r2SCAN+rVV10 run on tin monosulfide (SnS) (R3m) finished: calculated smallest valence-to-conduction band separation at the same k-point = 0.24 eV [experiment: SnS (orthorhombic, Pnma): smallest direct gap = 1.3 eV]
r²SCAN run on lanthanum scandium hafnium nitride LaScHf2N4 (R-3m) finished: volume per atom = 12.9 Å³/atom
r²SCAN run on alpha-dibismuth trimolybdenum dodecaoxide finished: bulk modulus B_0 = 53 GPa
r²SCAN run on lead magnesium zirconium oxide Pb2Mg31Zr15O64 (Pm) finished: ΔH_f = -3.10 eV per atom
r²SCAN run on vanadium manganese boride V2MnB2 (P4/mbm) finished: magnetization M = 0.00 Bohr magnetons per atom
HSEsol run on SmZnAsO (R-3m) finished: volume per atom = 17.7 Å³/atom
the study of a defect (r2SCAN, against HSE06's band edges) run on scheelite-type hafnium silicate, neon interstitial defect (Ne(i)) finished: formation energy of the defect with the Fermi level at mid-gap, under growth conditions that favour it = 5.01 eV, formation energy of the interstitial with the Fermi level at midgap, referenced to the pure element = 5.01 eV
r2SCAN+rVV10 run on 1T-SiTe2 (P-3m1) finished: exfoliation energy per unit area = 18.9 meV/Å², exfoliation energy without dispersion correction = 4.2 meV/Å²